At the PBE+U level, Zn3InFeO6 [Cm] shows a unit-cell parameter a of 5.792 Å, a b-axis lattice constant of 3.343 Å, a c of 14.23 Å and a β angle of the conventional unit cell of 97.80 °.
At the DFT-PBEsol level, Mg3ZnSe4 [R-3m] shows a unit-cell parameter a of 3.823 Å, a c of 37.45 Å, a ρ of 4.772 g/cm3 and an average nearest-neighbor distance ⟨dNN⟩ of 2.692 Å.